Computed values

Within PET-OMat-S (machine-learned potential), ordered GaP0.5Sb0.5 [#12] is found to have a formation energy of -0.01 eV atom⁻¹.
AlAuF6 [#148] was studied in HSE06 (remark: doubtful: a missing or small moment may come from starting with too little spin, or none), where its frequency of the lowest Γ-point optical mode (negative values denote imaginary frequencies) equals -2784 cm⁻¹.
Ir3Mg [#44] (-2.25% equibiaxial strain in (001)) was studied in HSE06, where its volume equals 13.8 Å3/atom.
Se3TaTeW [#156] (ε_biax = +3% in the (0001) plane, all other strains zero) was studied in rSCAN, where its density of states N(E) averaged over approximately EF ± 0.2 eV equals 0.463 states/eV per atom.